First-principles data

DFT-HSE06 predicts that Ti3VC2Ge2 (P3m1) has a density of states within about 0.2 eV of the Fermi energy of 0.417 states/eV per atom.

DFT-r2SCAN predicts that CoNiGe2Si2 (R-3m, #166) has a density of states within about 0.2 eV of the Fermi energy of 0.180 states/eV per atom, a polarization-averaged intraband plasma energy of 5.276 eV, a ħω_p,ab of 5.401 eV, an ω_p ∥ c of 5.015 eV, a directionally averaged resistivity–mean free path product of 16.75 10⁻¹⁶ Ω m² and an in-plane ρλ product of 15.94 10⁻¹⁶ Ω m².